| Compound | Symmetry | Functional | Result |
|---|---|---|---|
| PrP3O9·3H2O | P-6 | r2SCAN | electrons per atom (filled shells, Pr 5d) 1.1; band centre from the valence band top (filled shells, Pr 5d) -3.55 eV; electrons per atom (filled shells, H 1s) 0.3; band centre from the valence band top (filled shells, H 1s) -6.17 eV; electrons per atom (filled shells, P 3p) 1.1; band centre from the valence band top (filled shells, P 3p) -5.63 eV |
| Al2Mo2V5 | P-1 | r2SCAN | electrons per atom (filled shells, V 3d) 3.9; band centre from the Fermi level (filled shells, V 3d) -1.47 eV; electrons per atom (filled shells, Mo 4d) 5.4; band centre from the Fermi level (filled shells, Mo 4d) -2.41 eV; electrons per atom (filled shells, Al 3p) 2.5; band centre from the Fermi level (filled shells, Al 3p) -3.38 eV |
| Cu2AgK2Cl6 | C2/m | r²SCAN+U+rVV10 | electrons per atom (filled shells, K 3p) 6.0; band centre from the Fermi level (filled shells, K 3p) -12.74 eV; electrons per atom (filled shells, Ag 4d) 9.7; band centre from the Fermi level (filled shells, Ag 4d) -3.09 eV; electrons per atom (filled shells, Cu 3d) 9.7; band centre from the Fermi level (filled shells, Cu 3d) -2.06 eV |
| HgGeI2 | R3m | r²SCAN+rVV10 | electrons per atom (filled shells, Hg 5d) 10; band centre from the valence band top (filled shells, Hg 5d) -4.79 eV; electrons per atom (filled shells, Ge 4s) 2.0; band centre from the valence band top (filled shells, Ge 4s) -6.86 eV; electrons per atom (filled shells, Ge 4p) 1.9; electrons per atom (filled shells, I 5p) 5.1 |
| Al6Ta10B | P-31m | r2SCAN | electrons per atom (filled shells, Ta 5d) 4.0; band centre from the Fermi level (filled shells, Ta 5d) -2.11 eV; electrons per atom (filled shells, Al 3p) 2.4; band centre from the Fermi level (filled shells, Al 3p) -2.77 eV; electrons per atom (filled shells, B 2p) 2.6; band centre from the Fermi level (filled shells, B 2p) -2.97 eV |
| Au2Pd5Ni2 | P-1 | r2SCAN | electrons per atom (filled shells, Ni 3d) 8.6; band centre from the Fermi level (filled shells, Ni 3d) -2.21 eV; electrons per atom (filled shells, Pd 4d) 9.4; band centre from the Fermi level (filled shells, Pd 4d) -2.56 eV; electrons per atom (filled shells, Au 5d) 9.7; band centre from the Fermi level (filled shells, Au 5d) -4.31 eV |
| La2YMgFe | P4/mmm | r2SCAN | electrons per atom (filled shells, Fe 3d) 7.0; band centre from the Fermi level (filled shells, Fe 3d) -1.53 eV |
| La2NiSb4 | P-4m2 | r²SCAN+rVV10 | electrons per atom (filled shells, Sb 5s) 1.6; band centre from the Fermi level (filled shells, Sb 5s) -9.10 eV; electrons per atom (filled shells, Sb 5p) 3.5; band centre from the Fermi level (filled shells, Sb 5p) -2.46 eV |
| Ga4AgSc | Immm | r2SCAN | electrons per atom (filled shells, Ga 4p) 2.2; band centre from the Fermi level (filled shells, Ga 4p) -3.67 eV |
| ZnPd2Ni | I4/mmm | r2SCAN | electrons per atom (filled shells, Ni 3d) 8.8; band centre from the Fermi level (filled shells, Ni 3d) -1.82 eV; electrons per atom (filled shells, Pd 4d) 9.5; band centre from the Fermi level (filled shells, Pd 4d) -3.12 eV; electrons per atom (filled shells, Zn 3d) 10; band centre from the Fermi level (filled shells, Zn 3d) -7.19 eV |
| In13Pd6Yb2 | C2/m | r2SCAN | electrons per atom (filled shells, In 5s) 1.0; band centre from the Fermi level (filled shells, In 5s) -5.85 eV; electrons per atom (filled shells, In 5p) 2.0; band centre from the Fermi level (filled shells, In 5p) -3.43 eV |
| AuAg2Mg8 | C2/m | r2SCAN | electrons per atom (filled shells, Ag 4d) 9.9; band centre from the Fermi level (filled shells, Ag 4d) -5.48 eV; electrons per atom (filled shells, Au 5d) 9.8; band centre from the Fermi level (filled shells, Au 5d) -5.23 eV |
| Zn2CaN2 | P-3m1 | r2SCAN | electrons per atom (filled shells, Zn 3d) 10; band centre from the valence band top (filled shells, Zn 3d) -6.48 eV; electrons per atom (filled shells, N 2p) 4.8; band centre from the valence band top (filled shells, N 2p) -2.67 eV |
| In2Ag3Y | C2/m | r2SCAN | electrons per atom (filled shells, In 5p) 2.6; band centre from the Fermi level (filled shells, In 5p) -2.71 eV |
| Ca3Al2As4 | C2/c | r2SCAN | electrons per atom (filled shells, Al 3p) 1.9; electrons per atom (filled shells, As 4s) 1.6; band centre from the valence band top (filled shells, As 4s) -10.55 eV; electrons per atom (filled shells, As 4p) 4.5; band centre from the valence band top (filled shells, As 4p) -2.28 eV |
| CrBeRbS3 | Cmcm | r2SCAN | electrons per atom (filled shells, Rb 4p) 6.0; band centre from the valence band top (filled shells, Rb 4p) -10.54 eV; electrons per atom (filled shells, Cr 3d) 4.7; band centre from the valence band top (filled shells, Cr 3d) -1.81 eV; electrons per atom (filled shells, S 3p) 4.8; band centre from the valence band top (filled shells, S 3p) -2.37 eV |
| AgPd5La2 | I4/mmm | r2SCAN | electrons per atom (filled shells, Ag 4d) 9.7; band centre from the Fermi level (filled shells, Ag 4d) -5.53 eV |
| HfAg2CaF8 | Pmmm | r2SCAN | electrons per atom (filled shells, Ag 4d) 10; band centre from the valence band top (filled shells, Ag 4d) -0.62 eV; electrons per atom (filled shells, Hf 5d) 1.4; band centre from the valence band top (filled shells, Hf 5d) -5.81 eV; electrons per atom (filled shells, F 2p) 5.6; band centre from the valence band top (filled shells, F 2p) -4.17 eV |
| FeBa3SbO7 | I4mm | r²SCAN+U | electrons per atom (filled shells, Sb 5p) 1.1; band centre from the valence band top (filled shells, Sb 5p) -5.87 eV; electrons per atom (filled shells, O 2p) 5.2; band centre from the valence band top (filled shells, O 2p) -2.62 eV |
| Sr3B2S6 | C2/c | r2SCAN | electrons per atom (filled shells, B 2p) 2.3; electrons per atom (filled shells, S 3p) 4.9; band centre from the valence band top (filled shells, S 3p) -2.30 eV |
| Mg2HfIn4 | Cmmm | r2SCAN | electrons per atom (filled shells, Hf 5d) 3.4; band centre from the Fermi level (filled shells, Hf 5d) -1.85 eV; electrons per atom (filled shells, In 5s) 1.2; band centre from the Fermi level (filled shells, In 5s) -5.72 eV; electrons per atom (filled shells, In 5p) 2.4; band centre from the Fermi level (filled shells, In 5p) -2.91 eV |
| Ag6Y5Sr | Cmmm | r2SCAN | electrons per atom (filled shells, Y 4d) 2.2; band centre from the Fermi level (filled shells, Y 4d) -1.81 eV; electrons per atom (filled shells, Ag 4d) 9.8; band centre from the Fermi level (filled shells, Ag 4d) -5.17 eV |
| Cu2Pd3Hf2 | C2/m | r2SCAN | electrons per atom (filled shells, Hf 5d) 3.0; band centre from the Fermi level (filled shells, Hf 5d) -3.02 eV; electrons per atom (filled shells, Pd 4d) 9.2; band centre from the Fermi level (filled shells, Pd 4d) -3.71 eV; electrons per atom (filled shells, Cu 3d) 9.7; band centre from the Fermi level (filled shells, Cu 3d) -3.32 eV |
| CdCu2GeSe2S2 | Fmm2 | r2SCAN | electrons per atom (filled shells, Ge 4p) 2.2; electrons per atom (filled shells, Se 4p) 4.8; band centre from the valence band top (filled shells, Se 4p) -3.58 eV; electrons per atom (filled shells, S 3p) 4.8; band centre from the valence band top (filled shells, S 3p) -4.13 eV |
| AlAgScLa | F-43m | r2SCAN | electrons per atom (filled shells, La 5d) 2.6; band centre from the Fermi level (filled shells, La 5d) -2.04 eV; electrons per atom (filled shells, La 4f) 0.2; band centre from the Fermi level (filled shells, La 4f) -1.42 eV; electrons per atom (filled shells, Sc 3d) 1.5; band centre from the Fermi level (filled shells, Sc 3d) -1.44 eV |
| Pd3GeBi2 | Cmc21 | r2SCAN | electrons per atom (filled shells, Pd 4d) 9.3; band centre from the Fermi level (filled shells, Pd 4d) -3.45 eV; electrons per atom (filled shells, Ge 4s) 1.5; band centre from the Fermi level (filled shells, Ge 4s) -8.99 eV; electrons per atom (filled shells, Ge 4p) 2.7; band centre from the Fermi level (filled shells, Ge 4p) -3.81 eV |
| SnGaPt2Ba | P4/nmm | r2SCAN | electrons per atom (filled shells, Ba 5p) 6.0; band centre from the Fermi level (filled shells, Ba 5p) -13.40 eV; electrons per atom (filled shells, Pt 5d) 9.1; band centre from the Fermi level (filled shells, Pt 5d) -3.25 eV; electrons per atom (filled shells, Ga 4s) 1.4; band centre from the Fermi level (filled shells, Ga 4s) -6.29 eV |
| Pd2Mg2La | I4/mmm | r2SCAN | electrons per atom (filled shells, La 5d) 2.1; band centre from the Fermi level (filled shells, La 5d) -2.24 eV; electrons per atom (filled shells, La 4f) 0.2; band centre from the Fermi level (filled shells, La 4f) -2.07 eV; electrons per atom (filled shells, Pd 4d) 9.5; band centre from the Fermi level (filled shells, Pd 4d) -3.26 eV |
| C16H12BF4FeNO2 | P-1 | r²SCAN+rVV10 | electrons per atom (filled shells, B 2p) 0.8; band centre from the valence band top (filled shells, B 2p) -6.13 eV; electrons per atom (filled shells, C 2p) 2.7; band centre from the valence band top (filled shells, C 2p) -4.78 eV; electrons per atom (filled shells, O 2p) 4.4; band centre from the valence band top (filled shells, O 2p) -6.15 eV |
| C4H16Cl4CuN2O2 | C2/c | r²SCAN+rVV10 | electrons per atom (filled shells, C 2p) 2.9; band centre from the valence band top (filled shells, C 2p) -5.37 eV; electrons per atom (filled shells, O 2p) 5.0; band centre from the valence band top (filled shells, O 2p) -4.06 eV; electrons per atom (filled shells, Cl 3p) 5.6; band centre from the valence band top (filled shells, Cl 3p) -1.64 eV |
| InNb2B | R-3m | r2SCAN | electrons per atom (filled shells, Nb 4d) 4.1; band centre from the Fermi level (filled shells, Nb 4d) -2.48 eV; electrons per atom (filled shells, In 5s) 1.1; band centre from the Fermi level (filled shells, In 5s) -5.65 eV; electrons per atom (filled shells, In 5p) 2.1; band centre from the Fermi level (filled shells, In 5p) -2.91 eV |
| Al4GaPt3Y2 | P-4m2 | r2SCAN | electrons per atom (filled shells, Y 4d) 2.0; band centre from the Fermi level (filled shells, Y 4d) -2.44 eV; electrons per atom (filled shells, Pt 5d) 9.0; band centre from the Fermi level (filled shells, Pt 5d) -3.93 eV; electrons per atom (filled shells, Ga 4s) 1.0; band centre from the Fermi level (filled shells, Ga 4s) -7.25 eV |